Calculated properties

r²SCAN gives Ba2LuPO6 (Fm-3m, No. 225) (+1.6% biaxial strain in the (001) plane) a lowest zone-center optical phonon frequency (negative if imaginary) of 133.3 cm⁻¹, an average ε∞ of 4.156, a directionally averaged long-wavelength refractive index of 2.039 and an optical birefringence (extraordinary minus ordinary) of -0.003. HSE gives Ti2InC (P63/mmc) (-2.25% uniaxial strain along [0001]) a lowest zone-center optical phonon frequency (negative if imaginary) of 73.26 cm⁻¹. r²SCAN+D3(BJ) predicts that Ge3Ga3Sb3SeS2 (P31m, No. 157) (+1% uniaxial strain along [11-20]) has a lowest zone-center optical phonon frequency (negative if imaginary) of 55.99 cm⁻¹. r²SCAN predicts that MnCrB2 (Amm2) has a lowest zone-center optical phonon frequency (negative if imaginary) of 248.0 cm⁻¹. HSE predicts that M'-type GdTaO4 (-1% biaxial strain in the (001) plane) has a lowest zone-center optical phonon frequency (negative if imaginary) of 109.4 cm⁻¹. SevenNet-l3i5 (machine-learned potential) gives Cs3PS3 (R3m, No. 160) a lowest zone-center optical phonon frequency (negative if imaginary) of 38.99 cm⁻¹. HSE gives Fr2AsIBr4 (I4mm, No. 107) a lowest zone-center optical phonon frequency (negative if imaginary) of 26.59 cm⁻¹. SevenNet-0 (machine-learned potential) gives ordered Mg0.2Hg0.8Se0.4Te0.6 (I-4m2, No. 119) a lowest zone-center optical phonon frequency (negative if imaginary) of 13.47 cm⁻¹.